When one Cl atom on free-standing monolayer 1H-WS2 with one S vacancy in the upper face is calculated with r²SCAN+rVV10 (remark: bonds of the sheet break open; the atom probably desorbs more easily than it passes), the zero-point correction to the barrier to pass through the sheet from where it lands (from above) is -0.01 eV.